Calculated properties

r²SCAN-D4/SMD//B3LYP-D4 gives the aqueous Si(SiH3)3–Cl + F⁻ reaction (Si–Cl scission, cluster model of Si after halogen etching) (6 further explicit waters, etchant at 1 mol/L, associative path) (remark: this method missed its lab check; the change with temperature is unreliable; rough, as its top isn't a saddle) a log10 of the Eyring rate per bond in s⁻¹ (80 °C, 1 mol/L of etchant) of 7.7. PBE0-D3(BJ)/SMD//B3LYP-D4 gives the aqueous cleavage of the Si-N bond of Si(OPO(OH)2)(OH)2-NHSiH3 (a cluster model of nitride in phosphoric acid) by two HF (3 further explicit waters, etchant at 1 mol/L, its parts already together, associative path) (remark: this method missed its lab check; the change with temperature is unreliable; ωB97M-V's Si-N barriers are far below those from measured etch rates) a log10 of the Eyring rate per bond in s⁻¹ (80 °C, 1 mol/L of preassociated etchant) of 6.6. LC-ωPBE-D3(BJ)/SMD//B3LYP-D4 gives Ga–P oxidation by H2O2(aq) in GaP modeled as the GaCl2(H2O)-PH2 cluster (3 further explicit waters, etchant at 1 mol/L, multistep oxidation) (remark: this method missed its lab check; B3LYP-D4 and ωB97M-V disagree, so the saddle may be misplaced; the metal has fewer neighbors than in many solids, so may react far more easily than its film; the metal may hold too few waters; ωB97M-V's barriers on metals are below measured ones) a log10 of the Eyring rate per bond in s⁻¹ (25 °C, 1 mol/L of etchant) of -7.4. ωB97M-V/SMD//B3LYP-D4 gives Nb–O bond cleavage in NbO(OH)2-ONbO(OH)2 (a cluster model of Nb2O5) by H3PO4 in aqueous solution (3 further explicit waters, etchant at 1 mol/L, a path on which the metal first binds the new group) (remark: this method missed its lab check; the change with temperature is unreliable; the metal has fewer neighbors than in many solids, so may react far more easily than its film; the metal may hold too few waters; ωB97M-V's barriers on metals are below measured ones; forms with a further bridge, which can be much lower, were left out) a log10 of the Eyring rate per bond in s⁻¹ (160 °C, 1 mol/L of etchant) of 7.9. LC-ωPBE-D3(BJ)/SMD//B3LYP-D4 gives the F⁻-induced scission of the Ga–O bond of Ga(OH)2(H2O)-OSi(OH)3 (a model cluster for Ga silicate) in water (3 further explicit waters, etchant at 1 mol/L, a path on which the metal first binds the new group) (remark: this method missed its lab check; the metal has fewer neighbors than in many solids, so may react far more easily than its film; the metal may hold too few waters; ωB97M-V's barriers on metals are below measured ones; forms with a further bridge, which can be much lower, were left out) a log10 of the Eyring rate per bond in s⁻¹ (25 °C, 1 mol/L of etchant) of 3.7. ωB97M-V/C-PCM//B3LYP-D4 predicts that OH⁻-mediated Si–Ge bond scission in the SiGe model cluster SiH(GeH3)(SiH3)-GeH3 in water (3 further explicit waters, etchant at 1 mol/L, associative path) (remark: this method missed its lab check; the change with temperature is unreliable; ωB97M-V's barriers for Ge and SiGe are far above those from measured etch rates) has a log10 of the Eyring rate per bond in s⁻¹ (80 °C, 1 mol/L of etchant) of 4.9. ωB97M-V/C-PCM//B3LYP-D4 predicts that the aqueous cleavage of the B-O bond of BF2-OSi(OH)3 (a cluster model of borosilicate glass) by OH⁻ (3 further explicit waters, etchant at 1 mol/L, associative path) (remark: this method missed its lab check; the change with temperature is unreliable; rough, as its top isn't a saddle) has a log10 of the Eyring rate per bond in s⁻¹ (80 °C, 1 mol/L of etchant) of -2.4. LC-ωPBE-D3(BJ)/SMD//B3LYP-D4 gives the cleavage of the Ge–H bond in the Ge(SiH3)3–H cluster model of SiGe by NH2O⁻ in aqueous solution (3 further explicit waters, etchant at 1 mol/L, associative path) (remark: this method missed its lab check; the change with temperature is unreliable; ωB97M-V's barriers for Ge and SiGe are far above those from measured etch rates) a log10 of the Eyring rate per bond in s⁻¹ (80 °C, 1 mol/L of etchant) of -8.1. r²SCAN-D4/SMD//B3LYP-D4 predicts that the aqueous cleavage of the Si-O bond of SiF3-OTi(OH)3 (a cluster model of a silicate of Ti) by acid hydrolysis with H3O⁺ (3 further explicit waters, etchant at 1 mol/L, associative path) (remark: this method missed its lab check; the change with temperature is unreliable; the metal has fewer neighbors than in many solids, so may react far more easily than its film; the metal may hold too few waters; forms with a further bridge, which can be much lower, were left out) has a log10 of the Eyring rate per bond in s⁻¹ (80 °C, 1 mol/L of etchant) of 5.5 and a log10 of the Eyring rate per bond in s⁻¹ (160 °C, 1 mol/L of etchant) of 5.0. LC-ωPBE-D3(BJ)/SMD//B3LYP-D4 gives the aqueous oxidation of the Si-Si bond of SiH2-Si on an edge of a ten-atom cage cut from silicon and capped with H, as on a (100) face (a cluster model of silicon) by H2O2 with F⁻ (3 further explicit waters, etchant at 1 mol/L, its parts already together, multistep oxidation) (remark: this method missed its lab check; the change with temperature is unreliable) a log10 of the Eyring rate per bond in s⁻¹ (80 °C, 1 mol/L of preassociated etchant) of -7.0. LC-ωPBE-D3(BJ)/SMD//B3LYP-D4 predicts that the scission of the Si-N bond of Si(NH2)2(OH)-NHSiH3 (a Si3N4 model cluster) by OH⁻ in aqueous solution (2 further explicit waters, etchant at 1 mol/L, associative path) (remark: this method missed its lab check; the change with temperature is unreliable; ωB97M-V's Si-N barriers are far below those from measured etch rates) has a log10 of the Eyring rate per bond in s⁻¹ (80 °C, 1 mol/L of etchant) of 1.8.